## trigonal AuIn (P3m1, #156), -3% biaxial strain in the (0001) plane
PBE results
DOS within ~0.4 eV of EF: 0.339 states/eV per atom
strain energy Es: 5.133 meV/atom
average in-plane stress (σxx + σyy)/2 (tensile > 0): -1.150 GPa

## orthorhombic NbCrP (Pnma, #62)
PBEsol results
DOS within ~0.4 eV of EF: 0.805 states/eV per atom
spin polarisation near the Fermi level: 17.66 %
largest single-site spin moment (m_max): 1.364 μ_B

## KAu4In6 (P-6m2)
PBEsol results
DOS within ~0.4 eV of EF: 0.325 states/eV per atom

## hexagonal Ag6MgO4 (P63mc, #186)
PBE results
remark: doubtful
DOS within ~0.4 eV of EF: 0.188 states/eV per atom

## monoclinic Ta4Nb4As3P5 (Pm, #6), +1.6% uniaxial strain along [100]
WC results
DOS within ~0.4 eV of EF: 0.241 states/eV per atom

## Ti6CN5 (P2/m), +2.25% shear strain between [010] and [100]
PBEsol results
DOS within ~0.4 eV of EF: 0.376 states/eV per atom
strain energy Es: 3.093 meV/atom
shear stress σs: 4.647 GPa

## Ta4V3C7 (R-3m)
PBE results
DOS within ~0.4 eV of EF: 0.457 states/eV per atom

## Hf2TiNbO8 (P1)
r²SCAN results
remark: doubtful
DOS within ~0.4 eV of EF: 0.188 states/eV per atom
spin polarisation near the Fermi level: 83.55 %